When Nb5Ag3 (Cmm2) is calculated with r²SCAN+SOC (remark: doubtful: it includes the strain energy of another functional's geometry), the E_f is 0.1 eV/atom.
We ran DFT (r2SCAN) on Cd2Zn3Se5 (I-4m2) and found that its theoretical min. direct gap is 1.383 eV.
We ran hybrid DFT (HSE06) on LaIrSi (P2_13, cubic) (at 2 GPa) and found that its density of states N(E) averaged over approximately EF ± 0.4 eV is 0.263 states/eV per atom.
We ran GW (G0W0 from r²SCAN) on Zn5SeTe4 (I-4, tetragonal) and found that its theoretical min. direct gap is 2.371 eV and its median optical excitation energy is 5.625 eV.
When KNaMnH6 (F-43m) is calculated with TASK, the magnetization M is 0.3 μB/atom.
We ran hybrid DFT (HSE06) on scheelite-type SrMoO4 (at 16 GPa) and found that its relative volume variation is -14.88 %.
We ran mBEEF on Ir2NiCuAl6 (Amm2, orthorhombic) (remark: doubtful: it includes the strain energy of another functional's geometry) and found that its E_f is -0.7 eV/atom.
When K2HgSiTe4 (I-42m, tetragonal) is calculated with hybrid DFT (HSE06), the effective mass of electrons is 0.34 m₀.
We ran hybrid DFT (HSE06) on BaTl2Se2O8 (R-3m, rhombohedral) and found that its E_f is -1.3 eV/atom.
We ran DFT (r2SCAN) on Na8Mo2N4SO3 (P1, triclinic) (at 2.5 GPa) and found that its unit-cell parameter a is 6.020 Å, its lattice parameter b is 6.014 Å, its unit-cell parameter c is 8.602 Å, its ρ is 3.096 g/cm^3, its mean nearest-neighbour distance is 2.063 Å and its distance from oxygen to the closest atom in its first coordination shell is 1.861 Å.
When Pt3TiTeSe7 (P3m1, trigonal) (at 1 GPa) is calculated with DFT-LDA, the theoretical E_gap is 0.0 eV.
We ran hybrid DFT (HSE06) on CuGaSi2O6 (R3, rhombohedral) (+1% biaxial strain in the (0001) plane) and found that its theoretical min. direct gap is 2.581 eV, its strain energy is 2.894 meV/atom and its average of the two in-plane principal stresses (tension taken as positive) is 5.482 GPa.
We ran DFT (r2SCAN) on B-Ta2O5 (+1.5% biaxial strain in the (001) plane, other dimensions held) and found that its strain energy is 5.616 meV/atom and its average of the two in-plane principal stresses (tension taken as positive) is 5.338 GPa.
We ran SevenNet-l3i5 (machine-learned potential) on LaPtGe2 (Cmcm) (+3.6% uniaxial strain along [010], other dimensions held) and found that its strain energy is 11.54 meV/atom and its uniaxial stress σ (positive in tension) is 4.627 GPa.
We ran DFT (r2SCAN) on TiP (I4_1md, tetragonal) and found that its magnetization M is 0.4 μB/atom.
When Ca2Ni3P (R-3m, rhombohedral) is calculated with DFT (r2SCAN), the density of states N(E) averaged over approximately EF ± 0.2 eV is 0.500 states/eV per atom.
We ran r²SCAN+D3(BJ) on OsF6 (P-31m) and found that its density of states N(E) averaged over approximately EF ± 0.2 eV is 0.870 states/eV per atom, its spin polarization near the Fermi level is 100 % and its maximum atom-resolved spin moment is 1.511 μB.
We ran r²SCAN+D3(BJ) on TaPtTe5 (Cmcm, orthorhombic) and found that its maximum first-shell bond length around tantalum is 2.948 Å.
We ran N12-SX on Cd3Zn3S4Se2 (C2/m, monoclinic) (on the lattice of Cd3Sn3S4Se2) and found that its theoretical min. direct gap is 1.262 eV.
When Hf2TiVO8 (Pmm2, orthorhombic) (-0.8% uniaxial strain along [010]) is calculated with DFT (PBEsol), the theoretical E_gap is 0.0 eV.
We ran DFT (PBEsol) on PdNi3Ge2 (P4mm, tetragonal) and found that its cell volume per atom is 13 Å³/atom.
When Ag4Ga4SeSTe6 (Pm, monoclinic) (on the lattice of In4Ga4SeSTe6) is calculated with DFT (r2SCAN), the density of states N(E) averaged over approximately EF ± 0.4 eV is 0.288 states/eV per atom.
When Rb4MoS4 (P-43m, cubic) is calculated with MACE-MPA-0 (machine-learned potential), the cell volume per atom is 36 Å³/atom.
We ran GW (G0W0 from HSE06) on AgLiWO4 (I-4, tetragonal) (on the lattice of NaLiWO4) and found that its theoretical E_gap is 5.0 eV.